Computed values

r2SCAN run on Ba4As [R-3m], Rb substituting for Ba (12-fold site), 1 in 28 finished: near-Fermi-level density of states (DOS, window half-width ≈ 0.4 eV) = 1.022 states/eV per atom
r2SCAN run on Ti3HfSr4O11 [Pm, no. 6] finished: E_form = -3.35 eV per atom